We ran HISS+SOC on Pt<sub>5</sub>CdSi (platinum cadmium silicide) [P4/mmm] and found that its computed VBM–CBM gap is 0.0 eV.
We ran HSE06+D3(BJ) on TaNb3S5Te3 [P3m1] and found that its computed VBM–CBM gap is 0.0 eV.